| Compound | Space group | Case | Theory | Result |
|---|---|---|---|---|
| ScHf2Zr4 | R-3m | - | r2SCAN-L | density of electronic states g(E) within roughly 0.2 eV on either side of the Fermi level 1.013 states/eV per atom |
| PtAg3(11-20) slab | R-3m, rhombohedral | 5.6 Å thick film | r2SCAN+SOC | density of electronic states g(E) within roughly 0.2 eV on either side of the Fermi level 0.469 states/eV per atom |
| LaIr2Al3(110) slab | Cmcm, orthorhombic | 6.2 Å thick film | GGA-PBEsol | density of electronic states g(E) within roughly 0.2 eV on either side of the Fermi level 0.582 states/eV per atom |
| TiWB2 | Amm2, orthorhombic | - | GGA-PBEsol | density of electronic states g(E) within roughly 0.2 eV on either side of the Fermi level 0.208 states/eV per atom; average electron speed at the Fermi level 4.801 10⁵ m/s |